Computed values

With HSE06+D3, we obtain for Os2OCl8 [P-1] a net magnetic moment μ of 0.0 μ_B/atom. Calculations on monoclinic CsSnCl3 [P21/c] with DFT (r2SCAN) yield an E_form of -1.7 eV/atom.